Simulation summary

compound, theory, "figure of merit zT at 600 K and optimal hole doping, with κ_l scaled from its 300 K value"
hexagonal yttrium oxide sulfide, "derived from AMSET without the carriers' screening of phonons (r2SCAN's bands fitted to HSE06's, with spin-orbit coupling), and from the phonons' Boltzmann equation (r2SCAN+rVV10)", 0.0362